Computed values

With DFT-PBEsol, we obtain for WMnFeZn [F-43m, No. 216] (cell parameters taken from WMnFeAl) a C12 of 210.4 GPa, a C44 of 155.1 GPa, a largest on-site spin moment of 0.635 μB, a ν<sub>H</sub> of 0.308, a longitudinal sound velocity v<sub>l</sub> (polycrystalline) of 5.774 km s⁻¹ and a v<sub>t</sub> (polycrystal) of 3.040 km s⁻¹. With vdW-DF, we obtain for cesium bromodichloride [P6<sub>3</sub>/mmc, No. 194] (+3% biaxial strain in (0001), no Poisson relaxation) a theoretical VBM–CBM gap of 2.18 eV. Calculations on C<sub>3</sub>H<sub>6</sub>N<sub>10</sub>O<sub>3</sub> [P1, No. 1] (P = 6 GPa) with rVV10 yield a directionally averaged hole effective mass (harmonic mean) of 1.802 m₀. With DFT-PBEsol, we obtain for Mn<sub>3</sub>Ni<sub>5</sub> [Cmmm, No. 65] a total magnetic moment per atom of 1.63 μB per atom. Calculations on BaPdSn<sub>3</sub> [I4mm, No. 107] with DFT (r2SCAN) yield a DOS near E<sub>F</sub> (about ±0.2 eV) of 0.344 states/eV per atom. Calculations on SrScAgTe<sub>3</sub> [C2/m, No. 12] with hybrid DFT (HSE06) yield a theoretical VBM–CBM gap of 0.91 eV. Calculations on Ca<sub>2</sub>Au<sub>3</sub>Ga [R-3m, No. 166] (cell parameters taken from Ca<sub>2</sub>Pd<sub>3</sub>Ga) with DFT (LDA) yield a DOS near E<sub>F</sub> (about ±0.2 eV) of 0.424 states/eV per atom. Calculations on GeHf<sub>5</sub>N<sub>8</sub> [F-43m, No. 216] with PET-OMAD-S (machine-learned potential) yield an E<sub>form</sub> of -1.48 eV atom⁻¹. Calculations on RbAuF<sub>6</sub> [R-3, No. 148] with r2SCAN+rVV10 yield an average volume per atom of 14.9 Å³/atom. With DFT-PBEsol, we obtain for SrO2 [Pnma] (+0.5% biaxial strain in the (010) plane) a lattice parameter along the a axis of 8.184 angstrom, a b-axis lattice constant of 4.845 angstrom, a lattice parameter c of 5.178 angstrom, a crystal density of 3.870 g/cm^3, an average distance from each atom to its closest neighbor of 1.822 angstrom and a minimum first-shell distance around Sr of 2.492 angstrom. Experiment gives unstrained SrO2 (tetragonal, I4/mmm) a density of 4.78 g/cm³ (298 K). With PBEsol+D3(BJ), we obtain for Na<sub>2</sub>InGaTe<sub>4</sub> [Fmm2, No. 42] a theoretical VBM–CBM gap of 0.37 eV. With MACE-MPA-0 (machine-learned potential), we obtain for Fe2Au5Si [Pbam] (remark: not the ground state; doubtful: it relaxed to a cell whose proportions differ from the given one's by over 8%) an average volume per atom of 16.5 Å³/atom. With SevenNet-0 (machine-learned potential), we obtain for Ni<sub>5</sub>SnSb [P4/mmm, No. 123] a C44 of 52.02 GPa, a ν<sub>H</sub> of 0.390, a longitudinal sound velocity v<sub>l</sub> (polycrystalline) of 4.928 km s⁻¹, a v<sub>t</sub> (polycrystal) of 2.093 km s⁻¹ and a Debye temperature Θ<sub>D</sub> from the average sound velocity of 290.2 K. With HSE06+D3, we obtain for neon [Im-3m, No. 229] (remark: doubtful: two programs disagree under rVV10) a directionally averaged hole effective mass (harmonic mean) of 4.816 m₀. Calculations on LaNiRhSn<sub>2</sub> [P4/nmm, No. 129] (-4.5% biaxial strain in (001), no Poisson relaxation) with MS1 (remark: doubtful) yield a DOS near E<sub>F</sub> (about ±0.2 eV) of 0.422 states/eV per atom. With hybrid DFT (HSE06), we obtain for YPd<sub>5</sub>Se [P4/mmm, No. 123] (uniaxial strain ε = +1.5% along [001]) a DOS near E<sub>F</sub> (about ±0.2 eV) of 0.348 states/eV per atom.